Calculated properties

[PET-OMat-S (machine-learned potential)] TaFeAs (P-62m): elastic stiffness c44 = 86.40 GPa, ν (Hill average) = 0.338, polycrystalline longitudinal sound velocity = 4.944 km/s, v_t (polycrystal) = 2.448 km/s, Debye temperature derived from elastic moduli = 338.9 K
[PET-OMat-S (machine-learned potential)] Mn4Al3 (I4/mmm): elastic stiffness c44 = 163.7 GPa, ν (Hill average) = 0.221, polycrystalline longitudinal sound velocity = 7.117 km/s, v_t (polycrystal) = 4.261 km/s, Debye temperature derived from elastic moduli = 612.5 K
[PET-OMAD-S (machine-learned potential)] WRu5Al4 (P4/mmm): elastic stiffness c44 = 127.2 GPa, ν (Hill average) = 0.295, polycrystalline longitudinal sound velocity = 6.055 km/s, v_t (polycrystal) = 3.263 km/s, Debye temperature derived from elastic moduli = 455.8 K
[SevenNet-l3i5 (machine-learned potential)] Ta2Zn2C (R-3m): elastic stiffness c44 = 27.98 GPa, ν (Hill average) = 0.363, polycrystalline longitudinal sound velocity = 3.986 km/s, v_t (polycrystal) = 1.851 km/s, Debye temperature derived from elastic moduli = 252.2 K
[PET-OMat-S (machine-learned potential)] FeRh4AgGa2 (P4/mmm): elastic stiffness c44 = 92.14 GPa, ν (Hill average) = 0.345, polycrystalline longitudinal sound velocity = 5.008 km/s, v_t (polycrystal) = 2.436 km/s, Debye temperature derived from elastic moduli = 335.4 K
[SevenNet-0 (machine-learned potential)] CoCu7 (P-6m2): elastic stiffness c44 = 12.86 GPa, ν (Hill average) = 0.387, polycrystalline longitudinal sound velocity = 4.362 km/s, v_t (polycrystal) = 1.871 km/s, Debye temperature derived from elastic moduli = 269.0 K
[MACE-MPA-0 (machine-learned potential)] GaAl3P3Sb (R3m): elastic stiffness c44 = 35.72 GPa, ν (Hill average) = 0.289, calculated Vickers hardness (empirical relation) = 6.077 GPa, polycrystalline longitudinal sound velocity = 6.367 km/s, v_t (polycrystal) = 3.470 km/s, Debye temperature derived from elastic moduli = 407.0 K
[PET-OMat-S+D3(BJ) (machine-learned potential)] Hf3Pt2NiGe3 (P3m1): elastic stiffness c44 = 64.05 GPa, ν (Hill average) = 0.310, polycrystalline longitudinal sound velocity = 4.441 km/s, v_t (polycrystal) = 2.332 km/s, Debye temperature derived from elastic moduli = 295.3 K
[LDA] LiAl2 (Fm-3m): elastic stiffness c44 = 23.82 GPa, ν (Hill average) = 0.325, polycrystalline longitudinal sound velocity = 6.161 km/s, v_t (polycrystal) = 3.138 km/s, Debye temperature derived from elastic moduli = 408.1 K
[MACE-MPA-0 (machine-learned potential)] ScNi3Si2 (P6/mmm): elastic stiffness c44 = 96.14 GPa, ν (Hill average) = 0.232, polycrystalline longitudinal sound velocity = 6.830 km/s, v_t (polycrystal) = 4.033 km/s, Debye temperature derived from elastic moduli = 562.7 K
[rigid-ion Morse (force field)] BaSi4O9 (P-6c2): elastic stiffness c44 = 30.09 GPa, ν (Hill average) = 0.319, polycrystalline longitudinal sound velocity = 7.349 km/s, v_t (polycrystal) = 3.790 km/s, Debye temperature derived from elastic moduli = 538.3 K
[MACE-MPA-0 (machine-learned potential)] PrMnTiSn2 (I-4m2): elastic stiffness c44 = 31.84 GPa, ν (Hill average) = 0.308, polycrystalline longitudinal sound velocity = 3.962 km/s, v_t (polycrystal) = 2.086 km/s, Debye temperature derived from elastic moduli = 243.9 K
[HSE] MgPtSn (F-43m): elastic stiffness c44 = 35.40 GPa, ν (Hill average) = 0.347, polycrystalline longitudinal sound velocity = 4.047 km/s, v_t (polycrystal) = 1.957 km/s, Debye temperature derived from elastic moduli = 238.3 K
[PET-OMAD-S (machine-learned potential)] Y5P4Sb (R-3m): elastic stiffness c44 = 71.64 GPa, ν (Hill average) = 0.236, polycrystalline longitudinal sound velocity = 5.524 km/s, v_t (polycrystal) = 3.249 km/s, Debye temperature derived from elastic moduli = 376.0 K
[MACE-MPA-0 (machine-learned potential)] ScRh4In3 (R-3m): elastic stiffness c44 = 42.82 GPa, ν (Hill average) = 0.339, polycrystalline longitudinal sound velocity = 4.617 km/s, v_t (polycrystal) = 2.276 km/s, Debye temperature derived from elastic moduli = 296.7 K
[r²SCAN] Mo2AuSe4 (Fd-3m) (remark: not the ground state): elastic stiffness c44 = 23.37 GPa, largest atomic spin magnetic moment = 2.220 Bohr magnetons, ν (Hill average) = 0.398, polycrystalline longitudinal sound velocity = 3.861 km/s, v_t (polycrystal) = 1.590 km/s, Debye temperature derived from elastic moduli = 188.0 K